{"formula": "HO2⁻-mediated cleavage of the Si-N bond of the silicon nitride cluster model Si(OH)F2-NHSiH3 in water, the O-O bond of HO2⁻ staying intact", "case": "3 additional explicit water molecules, 1 M etchant, associative mechanism", "xc": "DLPNO-CCSD(T)/CBS//B3LYP-D4 plus ωB97M-V/SMD solvation", "remark": "this method missed its lab check", "ΔG_RC relative to isolated reactants (T = 25 °C) [kJ/mol]": -27.9, "ΔG‡(TS1) vs. separated reactants (Si–O formation, 25 °C) [kJ/mol]": 17.0, "relative free energy ΔG of the adduct IM1 at 25 °C (separated reactants taken as zero) [kJ/mol]": -28.5, "ΔG of the second intermediate vs. separated reactants (adduct, 25 °C) [kJ/mol]": 5.1, "Gibbs free energy of TS3 (H transfer) relative to the separated reactants at 25 °C [kJ/mol]": 20.5, "relative free energy ΔG of the adduct INT3 at 25 °C with the separated reactants as reference [kJ/mol]": 15.9}
{"formula": "Hf–N bond breaking by HF2⁻(aq) in the HfF3-NH2 cluster model of an oxidized Hf nitride surface", "case": "3 added explicit waters, c(etchant) = 1 mol/L, via initial addition of the new group to the metal", "xc": "DLPNO-CCSD(T)/CBS//B3LYP-D4 plus ωB97M-V/SMD solvation", "remark": "this method missed its lab check; includes the metal's uptake of water; the metal may hold too few waters", "ΔG_RC relative to isolated reactants (T = 25 °C) [kJ/mol]": -154.1, "activation free energy ΔG‡ from the isolated reactants to TS1 at 25 °C (H transfer with formation of the Hf-F bond) [kJ/mol]": -122.8, "Gibbs free energy at 25 °C of intermediate Int1 (after the metal binds a new ligand other than water, before bond cleavage) referenced to the infinitely separated reactants [kJ/mol]": -189.9, "Gibbs free energy of TS2 (Hf–F bond formation) relative to the separated reactants at 25 °C [kJ/mol]": -164.2, "relative Gibbs energy ΔG of INT2 (bond uncleaved, incoming non-water group bound to the metal, 25 °C, separated reactants as zero) [kJ/mol]": -234.0, "ΔG‡ for Hf-N bond cleavage via TS3 measured from the separated reactants at 25 °C [kJ/mol]": -181.2}
{"formula": "HF2⁻-induced splitting of Si(OH)2F-OSi(OH)3 (SiO2 model cluster) at its Si–O bond under aqueous conditions", "case": "4 additional explicit water molecules, 1 M etchant, associative mechanism", "xc": "ωB97M-V/SMD//B3LYP-D4", "remark": "this method missed its lab check", "ΔG_RC relative to isolated reactants (T = 25 °C) [kJ/mol]": -2.6, "activation free energy ΔG‡ from the isolated reactants to TS1 at 25 °C (H transfer with formation of the Si-F bond) [kJ/mol]": 20.1, "Gibbs energy of the addition intermediate at 25 °C measured from the isolated reactants [kJ/mol]": -0.2, "G_rel of the product complex (25 °C, reference: infinitely separated reactants) [kJ/mol]": -16.5}
{"formula": "the aqueous oxidation of the Ge-Ge bond of GeH(GeH3)(OH)-GeH3 (a cluster model of germanium) by H2SO5", "case": "3 further explicit waters, etchant at 1 mol/L, its parts already together, multistep oxidation", "xc": "r²SCAN-D4/SMD//B3LYP-D4", "remark": "this method missed its lab check", "ΔG_RC relative to isolated reactants (T = 25 °C) [kJ/mol]": 8.1, "relative free energy ΔG of the adduct IM1 at 25 °C (separated reactants taken as zero) [kJ/mol]": 18.2, "ΔG of the second intermediate vs. separated reactants (adduct, 25 °C) [kJ/mol]": 17.6, "Gibbs energy of the third transition state relative to the separated reactants (2 Ge-O bonds form, Ge-Ge breaks and O-O breaks, 25 °C) [kJ/mol]": 58.0, "G_rel of the product complex (25 °C, reference: infinitely separated reactants) [kJ/mol]": -366.8}
{"formula": "aqueous oxidation of the Si-Si bond of SiH2-SiH2 in the ring SiH2(SiH2)5 (a cluster model of amorphous silicon) by H2O2", "case": "stepwise oxidation mechanism, 3 additional explicit waters, etchant concentration 1 mol/L", "xc": "r²SCAN-D4/SMD//B3LYP-D4", "remark": "this method missed its lab check", "ΔG_RC relative to isolated reactants (T = 25 °C) [kJ/mol]": 29.9, "Gibbs energy of the addition intermediate at 25 °C measured from the isolated reactants [kJ/mol]": 89.5, "Gibbs energy at 25 °C of the second activated complex (formation of Si–O, scission of Si–Si and O–O, transfer of hydrogen) taking the separated reactants as zero [kJ/mol]": 88.7, "G_rel of the product complex (25 °C, reference: infinitely separated reactants) [kJ/mol]": -441.4}
{"formula": "Si-Si back-bond oxidation of edge SiH2-Si on an H-saturated Si10 cluster mimicking a (100) silicon face, by H2O2 and F⁻ in water", "case": "extra explicit H2O: 3, etchant: 1 M and preassociated, oxidation: multistep", "xc": "ωB97M-V/SMD//B3LYP-D4", "remark": "this method missed its lab check", "ΔG_RC relative to isolated reactants (T = 25 °C) [kJ/mol]": 22.4, "Gibbs free energy of the first transition state (Si-O bond formation and 2 H transfers) relative to the separated reactants at 25 °C [kJ/mol]": 73.3, "Gibbs energy of the addition intermediate at 25 °C measured from the isolated reactants [kJ/mol]": 67.9, "Gibbs energy at 25 °C of the second activated complex (formation of Si–O, scission of Si–Si and O–O, transfer of hydrogen) taking the separated reactants as zero [kJ/mol]": 97.9, "G_rel of the product complex (25 °C, reference: infinitely separated reactants) [kJ/mol]": -461.9}
{"formula": "Si–Si bond rupture in aqueous medium with NH2O⁻ as the etching species (silicon represented by the cluster SiH(SiH3)F–SiH3)", "case": "3 additional explicit water molecules, 1 M etchant, associative mechanism", "xc": "ωB97M-V/SMD//B3LYP-D4", "remark": "this method missed its lab check", "ΔG_RC relative to isolated reactants (T = 25 °C) [kJ/mol]": 20.6, "relative free energy ΔG of the adduct IM1 at 25 °C (separated reactants taken as zero) [kJ/mol]": -40.9, "Gibbs energy of the 2nd intermediate with respect to the infinitely separated reactants at 25 °C (bond ruptured, new group attached to the centre) [kJ/mol]": 2.4, "free-energy change at 25 °C on going from the isolated reactants to the third transition state (formation of the Si-O bond) [kJ/mol]": 12.2, "Gibbs free energy of intermediate 3 (bond cleaved, new group on the central atom) relative to the separated reactants at 25 °C [kJ/mol]": 12.0, "G_rel of the product complex (25 °C, reference: infinitely separated reactants) [kJ/mol]": -140.5}
{"formula": "Si–H bond of SiH2(GeH3)–H, a SiGe cluster model, cleaved by water with H3PO4 assisting, in water", "case": "direct reaction in 1 M etchant without forming an adduct, 3 extra explicit solvent waters", "xc": "ωB97M-V/SMD//B3LYP-D4", "remark": "this method missed its lab check", "ΔG_RC relative to isolated reactants (T = 25 °C) [kJ/mol]": 26.3, "Gibbs free energy of activation for Si–O bond formation, Si–H bond cleavage and 4 H transfers at 25 °C relative to the separated reactants [kJ/mol]": 138.1, "G_rel of the product complex (25 °C, reference: infinitely separated reactants) [kJ/mol]": -24.8}
{"formula": "Ti-O bond breaking by H2O in the water-solvated Ti(OH)3-OTi(OH)3 cluster model of TiO2", "case": "hydrolytic cleavage in neat water with 3 additional explicit waters", "xc": "ωB97M-V/C-PCM//B3LYP-D4", "remark": "this method missed its lab check; includes the metal's uptake of water; the metal may hold too few waters; forms with a further bridge, which can be much lower, were left out", "ΔG_RC relative to isolated reactants (T = 25 °C) [kJ/mol]": -14.8, "G_rel of the product complex (25 °C, reference: infinitely separated reactants) [kJ/mol]": 32.5}
{"formula": "hydrolysis of the Ge-Ge bond in GeH2(GeH3)-GeH3 (a cluster model of germanium) in aqueous solution", "case": "pure water, 2 explicit water molecules added, direct reaction, no adduct formed", "xc": "ωB97M-V/C-PCM//B3LYP-D4", "remark": "this method missed its lab check", "ΔG_RC relative to isolated reactants (T = 25 °C) [kJ/mol]": 37.9, "first-step activation free energy measured from the separated reactants (Ge–O formation with Ge–Ge scission and H transfer, 25 °C) [kJ/mol]": 194.2, "Gibbs energy with respect to the infinitely separated reactants of the intermediate with the bond cleaved and a new group attached to the centre at 25 °C [kJ/mol]": 187.4, "G_rel of the product complex (25 °C, reference: infinitely separated reactants) [kJ/mol]": 55.8}
{"formula": "the aqueous cleavage of the In-O bond of In(OH)2(H2O)-OSn(OH)3 (a cluster model of an oxide of In, Ga, Zn or Sn, such as IGZO or ITO) by water", "case": "3 further explicit waters, in pure water, hydrolysis", "xc": "ωB97M-V/C-PCM//B3LYP-D4", "remark": "this method missed its lab check; includes the metal's uptake of water; the metal may hold too few waters; forms with a further bridge, which can be much lower, were left out", "ΔG_RC relative to isolated reactants (T = 25 °C) [kJ/mol]": -101.5, "ΔG‡ (In–O cleavage, 25 °C, vs. separated reactants) [kJ/mol]": -59.8, "G_rel of the product complex (25 °C, reference: infinitely separated reactants) [kJ/mol]": -80.8}
{"formula": "breaking of the Y-O bond by H3PO4(aq) in yttrium silicate modeled as the cluster Y(OH)2(H2O)-OSi(OH)3", "case": "3 added explicit waters, c(etchant) = 1 mol/L, via initial addition of the new group to the metal", "xc": "ωB97M-V/SMD//B3LYP-D4", "remark": "this method missed its lab check; includes the metal's uptake of water; the metal may hold too few waters; forms with a further bridge, which can be much lower, were left out", "ΔG_RC relative to isolated reactants (T = 25 °C) [kJ/mol]": -121.9, "ΔG‡(TS1) vs. separated reactants (Y–O formation, 25 °C) [kJ/mol]": -104.7, "Gibbs free energy at 25 °C of intermediate Int1 (after the metal binds a new ligand other than water, before bond cleavage) referenced to the infinitely separated reactants [kJ/mol]": -146.1, "Gibbs free energy of TS2 (Y–O bond formation) relative to the separated reactants at 25 °C [kJ/mol]": -122.3, "relative Gibbs energy ΔG of INT2 (bond uncleaved, incoming non-water group bound to the metal, 25 °C, separated reactants as zero) [kJ/mol]": -151.1}
{"formula": "the aqueous cleavage of the Si-C bond of Si(OH)3-CH3 (a cluster model of a low-k organosilicate) by water", "case": "1 further explicit water, in pure water, direct path with no adduct", "xc": "ωB97M-V/C-PCM//B3LYP-D4", "remark": "this method missed its lab check", "ΔG_RC relative to isolated reactants (T = 25 °C) [kJ/mol]": 12.2, "free energy of the activated complex relative to the isolated reactants, Si-O bond forming as the Si-C bond breaks with H transfer, 25 °C [kJ/mol]": 207.0, "G_rel of the product complex (25 °C, reference: infinitely separated reactants) [kJ/mol]": -73.6}
{"formula": "hydrolytic cleavage of the germanium–oxygen bond of the GeO2 model compound Ge(OGeH3)2(OH)-OGeH3 by H3O⁺ in aqueous acid", "case": "3 additional explicit water molecules, 1 M etchant, associative mechanism", "xc": "LC-ωPBE-D3(BJ)/SMD//B3LYP-D4", "remark": "this method missed its lab check; probably too high, as the hydronium must stay beside the bond", "ΔG_RC relative to isolated reactants (T = 25 °C) [kJ/mol]": 20.4, "activation free energy ΔG‡ from the isolated reactants to TS1 at 25 °C (H transfer with formation of the Ge-O bond) [kJ/mol]": 46.3, "relative free energy ΔG of the adduct IM1 at 25 °C (separated reactants taken as zero) [kJ/mol]": 39.5, "ΔG of the second intermediate vs. separated reactants (adduct, 25 °C) [kJ/mol]": 40.9, "relative free energy ΔG of the adduct INT3 at 25 °C with the separated reactants as reference [kJ/mol]": 56.2, "G_rel of the 4th intermediate (adduct, 25 °C, separated reactants as reference) [kJ/mol]": 50.1}
{"formula": "the aqueous cleavage of the Si-O bond of Si(OH)F2-OSiH3 (a cluster model of SiO2) by OH⁻", "case": "2 further explicit waters, etchant at 1 mol/L, associative path", "xc": "ωB97M-V/C-PCM//B3LYP-D4", "remark": "this method missed its lab check", "ΔG_RC relative to isolated reactants (T = 25 °C) [kJ/mol]": -54.1, "Gibbs free energy of the first transition state (Si-O bond formation and 2 H transfers) relative to the separated reactants at 25 °C [kJ/mol]": -9.0, "Gibbs energy of the addition intermediate at 25 °C measured from the isolated reactants [kJ/mol]": -78.0, "free energy of the second transition state (Si–O bond breaking) relative to the isolated reactants at 25 °C [kJ/mol]": -23.9, "G_rel of the product complex (25 °C, reference: infinitely separated reactants) [kJ/mol]": -65.4}
{"formula": "the aqueous oxidation of the Si-Si bond of SiF-Si at a corner of a ten-atom cage cut from silicon and capped with H, as on a (111) face (a cluster model of silicon) by H2O2 with HCl", "case": "3 further explicit waters, etchant at 1 mol/L, its parts already together, multistep oxidation", "xc": "ωB97M-V/C-PCM//B3LYP-D4", "remark": "this method missed its lab check", "ΔG_RC relative to isolated reactants (T = 25 °C) [kJ/mol]": 28.3, "Gibbs energy of the addition intermediate at 25 °C measured from the isolated reactants [kJ/mol]": 108.8, "Gibbs energy at 25 °C of the second activated complex (formation of Si–O, scission of Si–Si and O–O, transfer of hydrogen) taking the separated reactants as zero [kJ/mol]": 112.0, "G_rel of the product complex (25 °C, reference: infinitely separated reactants) [kJ/mol]": -480.8}